We ran r2SCAN+rVV10 on amorphous Hf76Zr17Y7 oxynitride with 47% N (remark: a learned potential made the glass) and found that its phonon heat capacity Cv(100 K) in the harmonic approximation is 0.117 J/(g K), its phonon heat capacity Cv(150 K) in the harmonic approximation is 0.171 J/(g K), its phonon heat capacity Cv(200 K) in the harmonic approximation is 0.214 J/(g K), its phonon heat capacity Cv(250 K) in the harmonic approximation is 0.247 J/(g K), its phonon heat capacity Cv(300 K) in the harmonic approximation is 0.270 J/(g K) and its phonon heat capacity Cv(400 K) in the harmonic approximation is 0.301 J/(g K). We ran r2SCAN on a-Al20B15Co20Fe45 (remark: a learned potential made the glass) and found that its phonon heat capacity Cv(500 K) in the harmonic approximation is 0.535 J/(g K) and its phonon heat capacity Cv(600 K) in the harmonic approximation is 0.544 J/(g K). When a-Cu20Nb15Ni20Ti30Zr15 is calculated with r2SCAN (remark: a learned potential made the glass), the Kubo-Greenwood resistivity at 300 K is 169 μΩ·cm. We ran r2SCAN+rVV10 on melt-quenched amorphous Ge6Sb45Se49 (remark: a learned potential made the glass) and found that its high-frequency relative permittivity (ε∞) is 14.5 and its static dielectric constant ε0 is 31.9.